First-principles data

We ran DFT (r2SCAN) on orthorhombic NTi$_{3}$Zn in No. 63 and found that its lattice constant a is 3.063 Å, its lattice constant b is 10.64 Å and its lattice constant c is 8.290 Å. When a (010) film of Ca$_{3}$CuPd (≈8-Å-thick layer, indices in the ordered crystal's lattice basis) is calculated with DFT-PBEsol, the lattice constant a is 7.783 Å, the lattice constant b is 8.231 Å, the mean distance to the nearest neighbour is 2.779 Å and the height between the outermost atoms is 6.977 Å. When tin-site bismuth in tetragonal Pd$_{9}$PtSn$_{2}$ in No. 123 (1 of 4 replaced) is calculated with DFT (r2SCAN), the lattice constant a is 4.013 Å, the lattice constant c is 11.82 Å, the mean distance from the doped site to its 12 nearest neighbours is 2.854 Å and the change in volume per atom is 1.224 %. When aluminum-site rhodium (6-fold site) in trigonal Al$_{3}$Cu$_{2}$ in No. 164 (1 of 18 replaced) is calculated with DFT (r2SCAN), the lattice constant a is 4.117 Å, the lattice constant c is 4.949 Å, the mean distance from the doped site to its 6 nearest neighbours is 2.643 Å and the change in volume per atom is -0.148 %. When selenium-site arsenic (site 1 of 4) in trigonal Pt$_{3}$Se$_{8}$Sn in No. 164 (1 of 32 replaced) is calculated with r²SCAN+D3(BJ), the lattice constant a is 3.757 Å, the mean distance from the doped site to its 3 nearest neighbours is 2.502 Å and the change in volume per atom is -0.994 %. We ran hybrid DFT (HSE06) on tetragonal Mg$_{4}$O$_{5}$V in No. 87 (remark: not the ground state) and found that its lattice constant a is 6.677 Å, its lattice constant c is 4.242 Å, its density is 4.006 g/cm³, its mean distance to the nearest neighbour is 2.087 Å and its shortest distance between two atoms is 2.079 Å. We ran DFT-PBEsol on orthorhombic Nb$_{8}$Ta in No. 71 and found that its lattice constant a is 3.270 Å, its lattice constant b is 9.801 Å, its lattice constant c is 9.817 Å, its density is 9.754 g/cm³, its mean distance to the nearest neighbour is 2.826 Å and its mean distance from Ta to its 8 nearest neighbours is 2.838 Å. We ran DFT (r2SCAN) on zirconium-site hafnium in cubic F$_{6}$ScZr in No. 225 (1 of 4 replaced) and found that its lattice constant a is 8.251 Å, its mean distance from the doped site to its 6 nearest neighbours is 2.019 Å and its change in volume per atom is -0.321 %. When tetragonal Co$_{2}$CuTe$_{4}$ in No. 141 is calculated with DFT (r2SCAN), the lattice constant a is 7.568 Å and the lattice constant c is 10.70 Å. We ran DFT (r2SCAN) on monoclinic CsCu$_{2}$Sc$_{3}$Te$_{6}$ in No. 12 and found that its lattice constant a is 17.94 Å, its lattice constant b is 4.176 Å and its lattice constant c is 10.37 Å. We ran DFT (r2SCAN) on palladium-site platinum in tetragonal CuMgPd$_{2}$ in No. 123 (1 of 16 replaced) and found that its lattice constant a is 4.245 Å, its lattice constant c is 3.152 Å, its mean distance from the doped site to its 14 nearest neighbours is 2.818 Å and its change in volume per atom is 0.011 %. We ran DFT (r2SCAN) on ruthenium-site lithium in tetragonal Al$_{3}$Ru$_{2}$ in No. 139 (1 of 18 replaced) and found that its lattice constant a is 3.077 Å, its lattice constant c is 14.34 Å, its mean distance from the doped site to its 14 nearest neighbours is 2.801 Å and its change in volume per atom is 0.378 %.